First-principles data

At the PBEsol level, rhombohedral Ga₂ZnCoSc₄ in No. 166 shows a N(E) within ~0.4 eV of E_F of 0.566 states/eV per atom, a DOS spin polarization near E_F of 4.29 % and a maximum site-projected spin moment of 0.933 μB. According to r²SCAN+D3(BJ)-ATM, monoclinic W₃O₈ in No. 13 has a N(E) within ~0.4 eV of E_F of 0.408 states/eV per atom.